Q: What does HSE06 hybrid DFT give for a substitutional Mo impurity at the Si site in 4H-SiC (4H polytype, charge +1, spin 1/2, on the quasi-cubic site of Si, about Cs symmetry, nucleus: Si with 4 C at 1.87 to 1.90 Å, 3.08 Å from the atom with the most spin, mean of 2 alike) (remark: the isotropic part lacks core polarization)?
A: The ²⁹Si HFC A_xx (principal value of smallest magnitude) is -38.7 MHz, the ²⁹Si A-tensor principal component of second-largest magnitude is -39.3 MHz and the ²⁹Si HF tensor principal value A_ii (largest in magnitude) is -47.1 MHz.

Q: What does HSE06 hybrid DFT give for a pair made of a substitutional Se dopant and a substitutional In dopant in c-Si (charge 0, spin 1/2, about C3v symmetry, nucleus: Si with 4 Si at 2.36 Å, 3.71 Å from the atom with the most spin, mean of 6 alike) (remark: probably depends on the cell's size; the isotropic part lacks core polarization)?
A: The ²⁹Si HFC A_xx (principal value of smallest magnitude) is -15.7 MHz, the ²⁹Si A-tensor principal component of second-largest magnitude is -16.7 MHz and the ²⁹Si HF tensor principal value A_ii (largest in magnitude) is -18.8 MHz.